Relaxed structures from a DFT study of an O vacancy near the interface of Al2O3 on In-terminated InAs(001)

They can include metastable forms and reference structures, such as a clean host or a free molecule. Learned potentials proposed many of the starting structures, and made any amorphous part.

A periodic cell (Al62As40H2In48O103, charge +1, net moment 1 μB), relaxed in HSE06:
255
Lattice="12.2171 0 0 0 12.2171 0 -0.1269 -0.2775 28.9809" pbc="T T T"
In 2.692 0.291 0.296
In 6.316 8.811 0.504
In 8.958 6.151 0.577
In 6.116 3.13 0.675
In 0.18 8.699 0.708
In 8.743 0.357 0.804
As 1.431 4.239 1.448
As 4.476 7.374 1.649
As 1.534 10.636 1.793
As 4.44 1.511 1.871
As 10.752 1.503 1.953
As 7.464 10.663 1.95
As 10.606 7.495 2.074
As 7.585 4.638 2.172
In 2.886 3.042 3.337
In 0.11 5.84 3.26
In 3.069 9.015 3.281
In 12.184 12.078 3.428
In 5.931 -0.032 3.473
In 9.201 3.036 3.502
In 5.917 6.11 3.512
In 9.096 9.163 3.47
As 1.513 7.497 4.813
As 1.472 1.445 4.899
As 7.575 1.464 4.902
As 4.42 4.497 4.938
As 7.54 7.619 4.935
As 4.483 10.555 4.911
As 10.739 4.544 4.955
As 10.648 10.617 4.978
In 6.013 2.974 6.426
In 9.096 6.049 6.409
In 12.186 8.99 6.404
In 2.976 12.123 6.428
In 12.168 2.934 6.469
In 2.962 6.044 6.491
In 6.047 9.11 6.498
In 9.073 12.15 6.47
As 4.517 1.416 7.95
As 7.564 4.505 7.918
As 1.451 10.579 7.917
As 10.605 1.448 7.978
As 1.448 4.475 7.989
As 4.545 7.541 7.984
As 10.621 7.522 7.958
As 7.564 10.629 8.013
In 3.03 9.119 9.447
In 12.132 12.092 9.448
In 6.034 -0.06 9.543
In 2.981 2.931 9.48
In 9.061 2.985 9.478
In 12.078 5.94 9.507
In 6.052 5.98 9.513
In 9.088 9.044 9.488
As 1.496 7.506 10.841
As 1.419 1.411 10.988
As 7.559 1.496 11.048
As 4.531 4.404 11.009
As 7.587 7.499 11.027
As 4.486 10.643 11.043
As 10.623 10.582 10.974
As 10.567 4.42 11.094
In 2.939 5.968 12.395
In 0.025 9.024 12.354
In 9.105 -0.085 12.484
In 6.022 9.038 12.493
In 2.964 -0.008 12.567
In 12.091 2.831 12.586
In 9.096 6.011 12.632
In 6.014 2.94 12.658
As 4.366 7.537 13.887
As 10.835 7.525 13.902
As 7.499 10.674 13.93
As 1.432 4.448 13.976
As 1.411 10.591 13.964
As 10.648 1.246 14.202
As 4.465 1.41 14.223
As 7.463 4.551 14.211
In 9.222 9.181 15.15
In 8.765 2.604 15.393
In 3.163 3.288 15.53
In -0.017 5.949 15.531
In 2.933 9.164 15.504
In 5.681 6.021 15.588
H 8.255 7.739 15.654
In 12.008 11.671 15.712
In 5.895 11.884 15.705
O 7.204 1.331 16.016
O 4.731 10.095 16.114
O 10.991 9.918 16.274
O 3.992 5.014 16.494
O 10.836 5.146 16.728
O 6.375 7.539 16.885
O 1.368 6.691 16.997
O 3.752 7.699 17.109
O 1.16 0.06 17.233
Al 5.149 8.751 17.185
O 8.278 9.833 17.248
O 2.378 2.596 17.342
O 8.941 2.667 17.436
Al 7.941 8.094 17.539
O 1.734 9.618 17.479
Al 3.018 6.095 17.572
O 9.729 7.738 17.608
Al 7.26 1.34 17.779
O 11.463 1.796 17.815
Al 9.784 5.964 17.768
O 6.011 0.054 17.933
Al 0.924 1.669 17.943
O 8.148 5.339 17.924
Al 10.744 9.186 17.854
Al 1.336 8.06 18.124
O 8.664 0.456 18.45
Al 1.842 11.132 18.384
Al 8.66 10.949 18.525
Al 8.221 3.756 18.6
O 5.661 9.596 18.598
Al 9.986 1.745 18.718
O 6.731 2.768 18.741
O 10.416 10.643 18.81
O 12.003 8.44 18.919
O 3.409 11.463 18.929
Al 2.934 3.117 18.954
O 2.612 4.853 18.951
Al 5.084 11.216 18.97
O 2.441 7.334 19.292
O 7.535 7.739 19.261
O 5.5 5.111 19.432
O 10.096 5.913 19.499
O 1.603 2.114 19.608
Al 6.409 6.484 19.821
O 9.224 3.034 19.882
O 0.769 11.511 19.882
Al 5.784 3.524 20.027
O 8.015 10.232 19.954
O 4.234 2.606 20.063
Al 6.562 9.135 20.158
Al 11.178 11.497 20.153
O 10.61 0.922 20.315
Al 1.968 5.673 20.425
O 0.268 6.169 20.367
O 5.284 7.782 20.365
O 11.568 3.372 20.513
Al 11.175 5.02 20.539
Al 3.575 7.89 20.519
Al 11.632 7.795 20.561
O 5.528 10.762 20.748
Al 9.113 6.579 20.856
O 9.887 8.146 20.966
Al 0.861 2.784 21.061
O 7.504 6.02 21.158
O 2.968 9.374 21.253
Al 1.515 -0.084 21.414
Al 10.104 2.373 21.374
Al 8.917 9.713 21.409
O 6.697 3.534 21.549
O 3.114 6.502 21.492
O 10.589 10.524 21.522
O 3.275 0.057 21.616
O 5.929 1.031 21.64
Al 4.234 1.601 21.601
O 1.739 4.221 21.599
O 10.163 5.505 21.883
O 7.339 8.79 21.898
Al 4.069 10.635 21.886
O 0.253 8.263 21.993
O 0.822 1.377 22.114
Al 6.588 11.675 22.223
O 8.77 1.643 22.355
O 8.268 11.111 22.377
Al 1.64 9.311 22.517
O 0.821 10.905 22.46
Al 7.07 2.12 22.573
Al 7.101 5.094 22.62
O 3.856 2.649 22.899
Al 4.076 6.368 22.93
O 10.979 2.959 22.954
O 5.309 5.119 22.961
Al 11.397 10.748 23.094
O 5.332 10.883 23.149
O 4.823 7.883 23.244
Al 6.539 8.143 23.335
Al 8.97 0.168 23.446
Al 1.56 4.576 23.391
O 10.835 0.195 23.511
O 8.464 4.325 23.476
O 0.169 5.59 23.48
Al 10.476 4.924 23.582
O 2.97 10.377 23.615
Al 12.065 1.677 23.651
O 7.145 0.517 23.778
O 7.25 6.594 23.832
Al -0.008 7.42 23.786
Al 4.818 3.676 23.871
O 1.693 8.243 23.889
O 2.921 5.582 24.046
O 6.375 2.8 24.156
O 11.408 9.409 24.237
O 1.12 3.104 24.267
O 10.49 6.722 24.278
Al 4.241 11.293 24.416
O 4.525 0.651 25.046
O 6.616 9.041 24.955
O 8.931 11.345 24.994
Al 8.328 3.588 25.055
Al 2.59 9.197 25.086
O 0.579 0.876 25.249
Al 6.481 1.233 25.301
O 10.06 4.126 25.31
O 4.509 4.371 25.504
Al 7.497 10.446 25.536
Al 7.226 6.288 25.574
Al 3.64 5.981 25.71
O 0.257 7.541 25.764
O 3.461 7.808 25.818
O 4.21 10.15 25.759
O 8.186 1.985 25.861
Al 1.339 2.416 25.866
Al 11.894 9.281 25.95
Al 10.523 6.856 26.01
Al 5.137 8.432 26.037
O 1.357 10.149 26.039
O 7.237 4.572 26.108
O 5.62 6.727 26.184
O 6.467 11.693 26.241
O 8.68 6.995 26.291
Al 0.62 11.775 26.448
Al 4.135 1.315 26.637
O 11.321 10.891 26.584
Al 9.648 11.226 26.605
O 5.681 2.162 26.724
Al 5.663 3.943 26.735
O 2.762 2.243 26.763
Al 10.931 3.991 26.811
O 2.41 5.583 26.948
O 0.214 3.118 26.993
O 11.451 5.659 27.026
O 8.448 9.937 26.976
Al 0.854 6.473 27.08
O 10.614 8.385 27.079
Al 5.127 10.91 27.099
Al 8.864 8.317 27.439
Al 8.738 1.852 27.544
O 5.556 9.296 27.63
O 4.091 -0.095 27.763
O 9.386 0.225 27.782
O 10.077 2.911 27.904
O 0.925 0.35 28.006
H 9.174 5.149 28.059
O 5.056 4.284 28.356
O 1.188 7.238 28.581
In 12.045 2.11 28.84
O 7.577 1.722 28.87
O 8.018 7.758 28.856
In 3.142 5.268 28.959

A periodic cell (Al62As40H2In48O104), relaxed in r2SCAN:
256
Lattice="12.2171 0 0 0 12.2171 0 -0.1269 -0.2775 28.9809" pbc="T T T"
In 3.295 5.411 0.061
In 2.659 0.137 0.337
In 11.835 9.053 0.428
In 8.927 6.145 0.543
In 6.277 8.739 0.472
In 6.156 2.929 0.611
In 9.107 11.884 0.598
As 1.354 4.17 1.438
As 4.435 7.31 1.649
As 1.396 10.543 1.755
As 10.681 1.329 1.885
As 4.382 1.457 1.863
As 7.37 10.573 1.996
As 7.54 4.555 2.095
As 10.594 7.436 2.068
In 0.06 5.814 3.203
In 2.964 8.953 3.187
In 2.836 2.995 3.322
In 9.152 2.935 3.373
In 9.026 9.041 3.421
In -0.005 12.056 3.418
In 5.875 12.134 3.445
In 5.902 6.022 3.471
As 1.483 7.429 4.793
As 1.464 1.405 4.932
As 7.55 1.402 4.865
As 4.397 4.433 4.928
As 10.711 4.43 4.878
As 7.501 7.524 4.945
As 4.416 10.474 4.865
As 10.611 10.552 4.91
In 12.149 8.95 6.349
In 6.013 2.918 6.396
In 9.102 5.956 6.351
In 2.972 12.053 6.414
In 9.062 12.082 6.413
In 12.137 2.895 6.457
In 2.95 5.997 6.465
In 6.009 9.058 6.45
As 4.522 1.357 7.941
As 7.567 4.445 7.906
As 10.61 7.457 7.926
As 1.43 10.518 7.903
As 10.582 1.383 7.958
As 1.436 4.433 7.982
As 4.533 7.495 7.974
As 7.547 10.574 7.982
In 3.03 9.081 9.435
In 12.12 12.044 9.431
In 2.992 2.893 9.459
In 9.064 2.93 9.468
In 6.063 5.945 9.487
In 12.087 5.917 9.501
In 9.089 9 9.454
In 6.051 12.11 9.536
As 1.509 7.481 10.855
As 1.424 1.369 10.969
As 4.542 4.378 11
As 7.591 7.469 11.023
As 10.626 10.528 10.98
As 4.5 10.596 11.048
As 7.578 1.444 11.064
As 10.579 4.376 11.083
In 2.972 5.958 12.407
In 0.07 9.022 12.383
In 6.024 8.99 12.52
In 9.138 12.095 12.511
In 2.959 -0.059 12.556
In 12.123 2.806 12.583
In 6.047 2.931 12.647
In 9.124 5.988 12.613
As 10.895 7.465 13.9
As 1.445 4.448 13.983
As 4.388 7.496 13.956
As 1.434 10.584 14.029
As 7.54 10.61 13.958
As 10.726 1.202 14.223
As 4.445 1.426 14.182
As 7.513 4.53 14.207
In 9.328 9.146 15.151
In 8.871 2.613 15.38
In 3.177 3.301 15.538
In 0.051 5.956 15.6
In 5.769 5.976 15.642
In 2.94 9.136 15.589
In 5.9 11.932 15.599
H 8.388 7.69 15.686
O 7.282 1.347 15.931
In 12.086 11.684 15.857
O 4.728 10.133 16.168
O 11.129 9.859 16.283
O 4.023 5.014 16.514
O 6.47 7.569 16.833
O 11.046 5.063 16.902
O 1.451 6.787 17.02
O 3.859 7.709 17.232
Al 5.249 8.765 17.18
O 1.395 0.075 17.293
O 8.563 9.744 17.287
O 8.992 2.643 17.449
O 2.336 2.675 17.351
Al 8.052 8.004 17.543
Al 3.088 6.124 17.595
O 9.845 7.648 17.646
O 1.826 9.647 17.559
Al 7.26 1.402 17.696
O 5.898 0.218 17.773
O 11.457 1.561 17.824
O 8.218 5.301 17.752
Al 9.873 5.892 17.812
Al 10.719 9.201 17.872
Al 0.939 1.655 17.958
Al 1.337 8.111 18.208
O 8.585 0.443 18.447
O 5.936 9.678 18.479
Al 8.774 10.952 18.532
Al 1.958 11.131 18.499
O 6.701 2.855 18.628
Al 8.251 3.774 18.581
Al 9.961 1.685 18.756
O 10.534 10.74 18.783
Al 5.249 11.246 18.827
Al 2.872 3.214 18.971
O 2.586 4.954 18.966
O 12.003 8.512 18.977
O 3.553 11.223 19.234
O 5.466 5.249 19.302
O 7.578 7.702 19.262
O 2.387 7.44 19.442
O 1.558 2.172 19.598
O 9.936 5.78 19.573
O 9.128 2.951 19.914
Al 5.726 3.643 19.887
Al 6.345 6.583 19.87
O 8.191 10.158 19.925
O 0.834 11.597 19.893
O 4.2 2.715 20.051
Al 6.673 9.201 20.133
Al 11.239 11.512 20.199
O 5.269 7.955 20.3
O 10.579 0.911 20.371
O 0.183 6.221 20.41
O 11.482 3.394 20.501
Al 1.931 5.791 20.451
Al 11.114 5.049 20.624
O 5.772 10.962 20.565
Al 11.686 7.907 20.653
Al 3.571 7.981 20.658
Al 9.063 6.594 20.926
Al 0.793 2.843 21.03
O 9.927 8.118 21.037
O 7.413 6.121 21.232
O 3.032 9.519 21.334
Al 4.116 10.939 21.288
Al 1.51 0.044 21.446
Al 10.028 2.355 21.434
O 6.54 3.694 21.427
O 3.25 0.293 21.531
O 1.698 4.264 21.533
O 3.144 6.516 21.546
Al 8.959 9.739 21.46
O 10.641 10.501 21.546
Al 4.241 1.814 21.688
O 5.926 1.198 21.834
O 7.377 8.819 21.893
O 10.063 5.455 21.991
O 0.396 8.337 22.029
O 0.789 1.479 22.121
O 8.268 11.185 22.305
Al 6.553 11.782 22.322
O 0.83 11.005 22.416
O 8.667 1.629 22.456
Al 7.095 2.482 22.582
Al 6.981 5.213 22.691
Al 1.75 9.453 22.663
O 3.641 2.857 22.939
O 5.056 10.975 22.853
O 10.941 3.001 22.973
O 5.25 5.157 23.105
Al 4.019 6.428 23.052
Al 11.452 10.794 23.127
O 4.888 7.886 23.204
Al 1.631 4.498 23.349
O 8.034 3.993 23.415
O 0.267 5.592 23.411
Al 6.589 8.19 23.368
Al 8.965 0.146 23.486
O 10.854 0.252 23.452
Al 10.741 5.005 23.611
Al 12.045 1.701 23.671
Al 0.171 7.459 23.827
O 7.33 6.617 23.91
O 1.908 8.16 23.865
O 2.693 10.457 23.893
O 7.069 0.101 24.038
Al 4.716 3.711 23.994
O 2.867 5.548 24.114
O 6.114 2.603 24.157
O 11.641 9.43 24.225
O 1.034 3.127 24.291
O 10.628 6.768 24.274
Al 4.155 11.249 24.31
O 6.624 9.201 24.861
O 9.109 11.325 24.959
O 4.451 0.574 25.075
Al 8.316 3.585 25.092
O 10.008 4.23 25.223
Al 2.64 9.16 25.199
O 0.612 0.868 25.256
Al 6.38 1.183 25.34
Al 7.48 10.682 25.395
O 4.484 4.487 25.625
Al 7.342 6.368 25.708
O 0.454 7.55 25.74
O 4.316 10.12 25.703
O 8.121 1.974 25.834
Al 3.434 5.955 25.799
Al 1.284 2.431 25.889
O 3.571 7.746 25.866
Al 10.475 6.915 25.998
Al 12.029 9.276 25.974
O 7.237 4.585 26.118
Al 5.241 8.478 26.093
O 1.465 10.099 26.244
O 5.87 6.891 26.414
O 8.766 7.077 26.424
O 6.482 11.787 26.411
O 11.417 10.902 26.498
Al 0.701 11.765 26.471
Al 4.051 1.318 26.633
Al 9.724 11.093 26.609
O 5.594 2.187 26.746
O 2.746 2.358 26.73
Al 5.665 3.975 26.799
Al 10.85 4.041 26.794
O 8.365 9.951 26.823
O 10.719 8.43 26.935
O 0.118 3.118 26.985
O 11.41 5.698 26.991
O 2.302 5.63 27.119
Al 5.105 10.953 27.1
Al 0.768 6.577 27.202
Al 8.674 1.745 27.539
O 3.969 -0.104 27.737
O 9.508 0.21 27.684
Al 9.023 8.571 27.672
O 5.476 9.363 27.712
O 9.975 2.905 27.821
O 0.939 0.397 28.028
H 9.165 5.066 28.067
O 5.051 4.246 28.432
O 0.875 7.519 28.617
In 11.861 2.036 28.776
O 7.562 1.536 28.852
O 7.977 7.717 28.864
O 9.924 9.798 28.878
